Computed values

Crystal; Space group; Case; Method; Remark; Unpaired electron count at charge +3; Unpaired electron count at charge +2; Unpaired electron count at charge +1; Unpaired electron count at charge 0; Unpaired electron count at charge -1; on-site magnetic moment of Ir in the +2 charge state, integrated over the PAW sphere [μB]
MgZn3Se4; P-43m; Ir on Mg's site, an ordered alloy; DFT (r2SCAN); the spin is unsure; 0.0; 1; 2; 3; 2; 0.51